First-principles data

At the LDA level, NbMoWReS8 (Pmm2) (remark: doubtful: it includes the strain energy of another functional's geometry) shows an alloy formation enthalpy from the Pmm2 parent compounds NbW2ReS8 and NbMo2ReS8 of 2.086 meV atom⁻¹.